Simulation summary

LaZrTa3O11 (P6322) by HSE => theoretical energy gap 5.28 eV
monoclinic MnAgAs2O7 (C2) by r²SCAN+U => shear modulus G 21 GPa, elastic modulus 58 GPa
monoclinic GaCuTeS (Cc) by HSE06, with r²SCAN's spin-orbit correction => theoretical cell absorber Eg 1.65 eV
Fe5Si2B (I4/mcm), (101) surface by r²SCAN => E_vac − EF 4.30 eV
rhombohedral Sr6ScAlB6O18 (R-3) by r²SCAN => density ρ 4.19 g/cm^3, E_hull (compound itself excluded from the hull) -17 meV/atom, cohesive energy of the solid 6.48 eV/atom
Cs2SiP2 (Ibam) by r²SCAN => magnetization M 0.00 μ_B/atom
monoclinic Al2Ga2Fe2Ba3O12 (P21) by r²SCAN+U => theoretical energy gap 3.59 eV
tetragonal Zn9Ni2Ba (I41/amd) by r²SCAN => shear modulus G 33 GPa, elastic modulus 88 GPa